Simulation summary

Calculations on cubic SnTe2 (tin ditelluride) (Pa-3) with r²SCAN (remark: doubtful) yield a density of states within about 0.4 eV of the Fermi level of 0.520 states/eV per atom. Calculations on tetragonal lutetium gold oxide (LuAu2O4) (I4_1/a) with N12 (remark: doubtful: the cells may be in different spin or electronic states, so their differences needn't come from the stated change) yield a density of states within about 0.4 eV of the Fermi level of 0.550 states/eV per atom. Calculations on PbSi5C3Ge3 (P3m1) (on the lattice of SnSi5C3Ge3) with PBEsol (remark: doubtful) yield a density of states within about 0.4 eV of the Fermi level of 0.291 states/eV per atom. With HSEsol, we obtain for rhombohedral intermetallic MgZr2Pt4Zn (R3m) (R3m ordering, 50% unlike pairs) a density of states within about 0.4 eV of the Fermi level of 0.425 states/eV per atom.